First-principles data

With r²SCAN+rVV10, we obtain for Fm-3m NdTe(100) on P-4m2 InGaSb2(001) [zincblende (100)] (remark: this method failed a lab check: work of separation) a work of separation of 1.20 J/m².
With r²SCAN+rVV10, we obtain for Fd-3m Ge(110) on Pnma LaScO3(100) a work of separation of 1.39 J/m², a shortest distance across of 1.92 Å and an interface dipole of 1.72 eV.
With r²SCAN+rVV10, we obtain for a film of SrHg(100) on cubic CsPbBr3(100) a shortest distance across of 3.10 Å and an interface dipole of -0.943 eV.
Calculations on Bi4Se3S3 (R3m) with r²SCAN+D4 yield a formation energy of -0.44 eV/atom.